Simulation summary

| Crystal | System | Method | (-1/-2) CTL above the VBM [eV] | (-1/-2) CTL below the CBM [eV] |
|---|---|---|---|---|
| monoclinic hafnium oxide | vacancy-H pair (Vac$_{\mathrm{O}}$–H$_{\mathrm{i}}$), oxygen site having 4 hafnium neighbours, mean distance 2.20 Å, excess of spin-up over spin-down worth 0 μB at charge -1 and 1 μB at charge -2 | DD-r2SCAN | 5.93 | 0.65 |